DFT results

[DFT-r2SCAN] (10-14) Mg2Ni3Si Laves phase surface, spin polarisation off: surface energy = 1.97 J/m²
[r²SCAN, against HSE06's band edges] ordered Ga0.875Al0.125P in F-43m, No. 216, copper substitutional on gallium: defect's deepest level, from the nearer band edge = 1.13 eV
[DFT-HSE06] CaY2Ge4O12 in Cmme, No. 67: theoretical band gap = 5.27 eV
[the study of adsorption in HSE06+D4 (starting from r²SCAN's structures)] (110) BaZn2O3 surface in Cmc2_1, No. 36: adsorption energy of H by HSE06+D4 = 0.277 eV
[r²SCAN+rVV10] Tl2S in R-3m, No. 166, spin polarisation off: theoretical band gap = 0.00 eV [experimental value: Tl2S (R-3): band gap = 1.2 eV]
[DFT-r2SCAN] TbCd3 in P63/mmc: bulk modulus = 64 GPa
[the Bethe-Salpeter equation (on r²SCAN's bands)] ScSI in Pmmn, No. 59, gap: HSE06: binding energy of the lowest singlet exciton by the Bethe-Salpeter equation = 0.208 eV, height of the first bright exciton above the lowest singlet = 0.000 meV, separation of the lowest singlet from the first that isn't dark = 0.000 meV, total oscillator strength of the first bright exciton = 0.28 per nm³, best-polarised oscillator strength of the first bright exciton = 0.8 per nm³, height of the lowest singlet exciton above the lowest triplet = 11.9 meV
[r²SCAN, against HSE06's band edges] Ti3SnO8 in Immm, No. 71, manganese substitutional on titanium: defect's acceptor level, above the valence-band top = 2.13 eV, defect's deepest level, from the nearer band edge = 1.25 eV
[DFT-HSE06] Nb2O5 in C2, No. 5: theoretical band gap = 3.28 eV [experimental value: Nb2O5 (U3O8 type): band gap = 3.3 eV]
[DFT-r2SCAN] Ta3Re in Fm-3m, No. 225: volume = 16.9 Å³ per atom
[the study of doping limits (r²SCAN, against HSE06's band edges)] LiNbO3-type MgGeO3: p-type doping limit above the valence-band top = 2.23 eV, n-type doping limit below the conduction-band bottom = 0.42 eV
[r²SCAN+rVV10] Ba4Zr3O10 in I4/mmm, No. 139: formation energy = -3.59 eV per atom
[DFT-r2SCAN] Na3Sr2TaO6 in Fddd, No. 70: volume = 14.2 Å³ per atom
[DFT-HSE06] HgP2 in P4_32_12, No. 96: theoretical least direct gap = 1.92 eV, theoretical band gap with spin-orbit coupling = 1.82 eV, density = 6.32 g/cm³
[r²SCAN+U+rVV10] Li4Ni3Ti5O16 in Cm, No. 8 (remark: the magnetic order is undecided): largest atomic moment = 1.64 μB, magnetisation = 0.17 T, lead of parallel spins over the best other order = -1 meV per magnetic atom
[DFT-HSE06] Ba3As4 in Fdd2: theoretical band gap = 1.01 eV
[DFT-r2SCAN] (10-11) MoGe2 surface in P6_222, No. 180: work function = 4.71 eV
[DFT-r2SCAN] spinel MgRh2O4: formation energy = -1.50 eV per atom
[DFT-r2SCAN] (0001) kagome Fe3Sn2 surface in R-3m, No. 166: surface energy = 0.94 J/m²
[DFT-HSE06] ordered VTe0.0625Se0.9375 in Fmm2, No. 42: theoretical band gap = 2.33 eV
[DFT-r2SCAN] (100) Sc5Ga2Te2 surface in Cmce, No. 64: work function = 3.74 eV
[r²SCAN, from the Fermi surface] TiAl3 in I4/mmm, No. 139: mean plasma frequency = 3.34 eV
[DFT-r2SCAN] Hf4PdCu in Cmmm, No. 65: bulk modulus = 135 GPa
[RPA on RPBE's orbitals, for r²SCAN's lowest face] Dy2RhAl4Si2 in I4/mmm, No. 139: surface energy by the RPA = 1.29 J/m²